Hf2Te (P4/nmm, no. 129) by r²SCAN+rVV10 -> bulk modulus 51 GPa